Calculated properties

Task: estimate the PBEsol result for Ta2Co2AlAs [I-42d].
Answer: formation enthalpy -0.49 eV atom⁻¹

Q: What does SevenNet-0 (machine-learned potential) give for strontium metaniobate (SrNb₂O₆) [P3̄1m]?
A: The formation enthalpy is -2.79 eV atom⁻¹.

Q: What does PBEsol give for Hg₃MgS₃Te [P3m1]?
A: The formation enthalpy is -0.42 eV atom⁻¹.

Q: What does optB88-vdW give for Mo₂NbPt₂Si₆ [Cm] (remark: doubtful: it includes the strain energy of another functional's geometry)?
A: The formation enthalpy is -0.19 eV atom⁻¹.

Q: What does SevenNet-0 (machine-learned potential) give for AgCuNi₆ [C2/m]?
A: The formation enthalpy is 0.13 eV atom⁻¹.

Q: What does PET-MAD-S 1.6 (machine-learned potential) give for AsS₄Sb₂ [R3̄m] (remark: doubtful: it includes the strain energy of another functional's geometry)?
A: The formation enthalpy is -0.06 eV atom⁻¹.

Task: estimate the HSE06 result for AlGa₅N₃P₃ [P3m1] (remark: doubtful: it includes the strain energy of another functional's geometry).
Answer: formation enthalpy -0.35 eV atom⁻¹

Q: What does rev-vdW-DF2 give for AsCu₃ [Pm3̄m]?
A: The formation enthalpy is 0.04 eV atom⁻¹.
As measured, AsCu3 (phase not stated) has a formation enthalpy of -2.8 kcal/mol (298 K).

Task: estimate the r2SCAN result for Al₂Pt₅U [I4/mmm].
Answer: formation enthalpy -1.00 eV atom⁻¹

Q: What does r2SCAN give for NbS [P63/mmc] (started as wurtzite)?
A: The formation enthalpy is -0.61 eV atom⁻¹.

Q: What does HSE06 give for TiCo2Al5 [P2/m]?
A: The formation enthalpy is -0.07 eV atom⁻¹.

Q: What does PET-OMat-S (machine-learned potential) give for Ni₂SbSn [P6̄m2]?
A: The formation enthalpy is -0.28 eV atom⁻¹.

Q: What does vdW-DF3-opt1 give for Y4SeS2 [R-3m]?
A: The formation enthalpy is -1.84 eV atom⁻¹.

Q: What does rSCAN give for HfSnPt2S8 [P2/m] (remark: doubtful: it includes the strain energy of another functional's geometry)?
A: The formation enthalpy is -0.77 eV atom⁻¹.

Q: What does PBEsol give for Hf3PbC2 [P63/mmc]?
A: The formation enthalpy is -0.86 eV atom⁻¹.

Task: estimate the r2SCAN result for CaPt4In2Sn [R-3m] (remark: doubtful: it relaxed to a cell whose proportions differ from the given one's by over 8%).
Answer: formation enthalpy -0.60 eV atom⁻¹

Q: What does mBEEF give for MgNiSc₂ [P4/mmm]?
A: The formation enthalpy is -0.29 eV atom⁻¹.

Q: What does HSE06 give for Br₂Cl₄CsMnTl [I4̄m2]?
A: The formation enthalpy is -1.21 eV atom⁻¹.

Q: What does PBEsol give for Cd₂Mg₃O₆Zn [P3m1]?
A: The formation enthalpy is -1.90 eV atom⁻¹.

Q: What does PET-OMat-S+D3(BJ) (machine-learned potential) give for Hg₂Mg₄S₂SeTe₃ [Cm]?
A: The formation enthalpy is -0.76 eV atom⁻¹.

Q: What does PET-OMat-S (machine-learned potential) give for Hf₂Pt₃Si₄ [P3̄m1]?
A: The formation enthalpy is -0.57 eV atom⁻¹.

Q: What does r2SCAN give for As₄HgIn₄Te [R3m]?
A: The formation enthalpy is -0.34 eV atom⁻¹.

Q: What does MACE-MPA-0 (machine-learned potential) give for Au₂InSn [R3̄m] (remark: doubtful: it relaxed to a cell whose proportions differ from the given one's by over 8%)?
A: The formation enthalpy is -0.16 eV atom⁻¹.

Q: What does PET-OMat-S (machine-learned potential) give for In5PAs4 [I4/mmm]?
A: The formation enthalpy is -0.02 eV atom⁻¹.

Task: estimate the PBEsol result for Mo₂S₄V [C2/m].
Answer: formation enthalpy -0.89 eV atom⁻¹

Task: estimate the LDA result for Br₃In₂Na [C2/m] (50% unlike-species pairs, C2 ordering) (remark: doubtful: it includes the strain energy of another functional's geometry).
Answer: formation enthalpy -1.06 eV atom⁻¹

Q: What does r2SCAN give for CoLa [Cmcm]?
A: The formation enthalpy is 0.08 eV atom⁻¹.

Q: What does MACE-MPA-0 (machine-learned potential) give for Mo₂S₄Te₂Zr [P3̄m1] (remark: doubtful: it includes the strain energy of another functional's geometry)?
A: The formation enthalpy is -0.69 eV atom⁻¹.

Q: What does SevenNet-l3i5 (machine-learned potential) give for Fe₂Mn₃Ni [I4/mmm]?
A: The formation enthalpy is 0.04 eV atom⁻¹.

Task: estimate the r2SCAN result for AuCo₂Cu₂In [P3m1] (remark: doubtful: it includes the strain energy of another functional's geometry).
Answer: formation enthalpy 0.22 eV atom⁻¹

Q: What does RPA@r²SCAN give for AgPdSr₂ [P4/mmm]?
A: The formation enthalpy is -0.39 eV atom⁻¹.

Task: estimate the r2SCAN result for AlGa₆N₃Sb₄ [Imm2].
Answer: formation enthalpy 0.06 eV atom⁻¹